Simulation summary

4-layer MoS2 with AbA BcB AbA BcB stacking, stacking read from the bottom up, capitals denote anions, doped in a symmetric double-gate geometry, carrier temperature 300 K, ions clamped, steps taken as upper minus lower vacuum after extrapolating each to halfway between the outermost atomic planes; rev-vdW-DF2 (remark: the same calculation in r2SCAN+rVV10 missed its lab check); electrostatic potential step with 3×10¹³ holes per cm²: -61.0 mV; electrostatic potential step with 1×10¹³ holes per cm²: -68.4 mV; electrostatic potential step with 0.3×10¹³ holes per cm²: -65.6 mV; electrostatic potential step with no carriers: -63.0 mV; electrostatic potential step with 0.3×10¹³ electrons per cm²: -63.2 mV; electrostatic potential step with 1×10¹³ electrons per cm²: -57.9 mV
an antiparallel bilayer of MoSe2 on WSe2 in AbA BaB stacking, sites lettered from the bottom, anions in capitals, strained to a common lattice, doped by two symmetric gates, carriers at 300 K, atoms held fixed, steps are vacuum above minus below, each extrapolated to the plane midway between the outermost atoms; DFT-LDA (remark: the same calculation in r2SCAN+rVV10 missed its lab check); electrostatic potential step with 3×10¹³ holes per cm²: -67.1 mV; electrostatic potential step with 1×10¹³ holes per cm²: -52.0 mV; electrostatic potential step with 0.3×10¹³ holes per cm²: -47.0 mV; electrostatic potential step with no carriers: -44.8 mV; electrostatic potential step with 0.3×10¹³ electrons per cm²: -52.1 mV; electrostatic potential step with 1×10¹³ electrons per cm²: -67.8 mV